DFT results

Compound	System	Functional	Remark	Result
free-standing (001) slab of polar orthorhombic (Pca21) ZrO2 with 6 cation layers	polar c axis, 27 Å² surface cell with 4 H2O adsorbed per face and 1 H⁺ moved from the P+ face to the P− face	HSE06 on r²SCAN+rVV10 geometries	not checked against measurements; some molecules are loosely bound and turn easily; sensitive to the arrangement of H; the k-mesh can miss a band edge	electron affinity from the bulk CBM at the positive polar surface 1.86 eV; electron affinity of the P− face measured from the bulk EC 1.97 eV
a free-standing (011) film of 8 cation layers cut from monoclinic (P21/c) HfO2	in-plane lattice relaxed, with areas as cut, bare	HSE06 on r²SCAN+rVV10 geometries	not checked against measurements; the k-mesh can miss a band edge	E_vac − E_CBM(bulk) averaged over both faces 1.46 eV
free-standing (101) slab of polar orthorhombic (Pca21) Hf0.5Zr0.5O2 with 8 cation layers	P ∥ c, alt. Hf/Zr planes, Cl⁻ ads. on (+) face, H⁺ ads. on (−) face, 1 each per 37 Å²	r²SCAN+rVV10	not checked against measurements; sensitive to the arrangement of H; the k-mesh can miss a band edge	electron affinity from the bulk CBM at the positive polar surface 2.94 eV; electron affinity of the P− face measured from the bulk EC 1.59 eV
substrate-free ultrathin film of anatase-type TiO2 (parent space group I41/amd, (100) orientation, 4 cation layers)	uncovered surfaces	one-shot HSE06 on r²SCAN+rVV10 orbitals and geometries	not checked against measurements; one-shot gaps come out too wide in this compound; the k-mesh can miss a band edge	E_vac − E_CBM(bulk) averaged over both faces 3.93 eV